Computed values

PET-MAD-S 1.6+D3(BJ) (machine-learned potential) predicts that a two-dimensional crystal of aluminum monoselenide (P63mc) (thickness of 2 layers) has a cleavage energy of 0.26 J/m².

rVV10 gives a two-dimensional crystal of MoNb2Se6 (C2/m) (thickness of 2 layers) a cleavage energy of 0.48 J/m².

SevenNet-l3i5+D3(BJ) (machine-learned potential) predicts that a two-dimensional crystal of InSSb (Cm) (1L nanosheet) has a cleavage energy of 0.69 J/m².

rVV10 predicts that a two-dimensional crystal of Pt5Se7Te3 (Cm) (thickness of 2 layers) has a cleavage energy of 0.63 J/m².

HSE06+D3 gives a two-dimensional crystal of aluminum oxide chloride (Pca21) (1L nanosheet) a cleavage energy of 0.12 J/m².

rVV10 gives a two-dimensional crystal of IrNiSe4 (C2/m) (thickness of 3 layers) a cleavage energy of 0.79 J/m².

DFT (LDA) predicts that a two-dimensional crystal of At4MgSn (C2/m) (1L nanosheet) has a cleavage energy of 0.13 J/m².

rVV10 gives a two-dimensional crystal of AuCoF6 (P-1) (thickness of 3 layers) a cleavage energy of 0.40 J/m².